Computed values

crystal & symmetry & system & method & remark & result \\
\hline
underdense amorphous InGaZnO$_4$ of density 5.53 g/cm³ & - & Ga atom (bonded to 4 O at 1.82 to 1.87 Å) (the 3rd highest in coupling of 3 such), quenched structure 1, no defects & r2SCAN meta-GGA & such values missed their lab check; a learned potential made the glass & ⁷¹Ga quadrupole coupling constant (C_Q) 12.7 MHz; EFG asymmetry parameter η 0.43 \\
gas-phase reaction ZnCl(NHtBu) → ZnCl(NH2) + Me2C=CH2 & - & - & ωB97M(2)//PBE0-D3(BJ) & not checked against measurements & enthalpy change of the reaction at 298 K 67.7 kJ/mol \\
the reaction (CH3)3CN* → CH3C(CH2)(CH3)N* + H* on Mo(110) precovered with 7.1 Cl per nm² & - & 1.12 nm² cell & rev-vdW-DF2 & not checked against measurements; the layer rearranges into a higher form than its reference, and a lower one may exist & energy change of the surface reaction, each species adsorbed on its own 0.53 eV \\
N/CoSi$_2$(110) adlayer system with atomic N on the mixed Co/Si termination & - & A = 1.21 nm² & optB88-vdW//rev-vdW-DF2 & not checked against measurements; the surface itself rearranges; lies above a mixture of thinner and denser layers in rev-vdW-DF2; may be far too high, as forms that rebuild the surface were set aside & adsorbate formation energy averaged over the layer, 9.9 nm⁻², with the chemical potential set by N$_2$(g) -0.52 eV; adsorbate formation energy averaged over the layer, 13.2 nm⁻², with the chemical potential set by N$_2$(g) -0.53 eV \\
the gas-phase ion-pair formation e⁻ + MoH6 → MoH5⁺ (rearranged) + H⁻ + e⁻ & - & - & CCSD(T)//ωB97X-D3(BJ) & not checked against measurements & thermodynamic threshold energy at 0 K 9.42 eV \\
single F atom adsorbed on Si-terminated C54 TiSi$_2$(111) at a precoverage of 8.8 Si nm⁻² & - & A = 1.36 nm² & rev-vdW-DF2 & - & shortest F-Si distance (adsorbate F, surface Si) 1.62 angstrom \\
molybdenum disilicide & I4/mmm, tetragonal & vacancy-mediated migration of titanium, substitutional on the Mo site, paired with V_Mo & PBEsol on r2SCAN geometries & the same calculation in r2SCAN missed its lab check; may not be converged with the cell's size; a structure wasn't relaxed in its final electronic state; an upper bound & diffusion activation energy at constant vacancy concentration 5.99 eV \\
rhodium silicide & P2$_1$3, cubic & 0.2 at% Si above stoichiometry & RPBE + dilute-defect thermodynamics & the same calculation in r2SCAN missed its lab check on diffusion in compounds & apparent activation energy for diffusion by the Rh vacancy mechanism at 300 °C, including vacancy formation and migration 2.55 eV; apparent activation energy for diffusion by the Si vacancy mechanism at 300 °C, including vacancy formation and migration 2.71 eV; Arrhenius activation energy of Rh antisite-vacancy pair diffusion at 300 °C, including defect formation and migration 6.67 eV; effective activation energy for diffusion via the Rh interstitial at 300 °C (formation + migration) 5.83 eV; effective activation energy for diffusion via the Si interstitial at 300 °C (formation + migration) 4.10 eV \\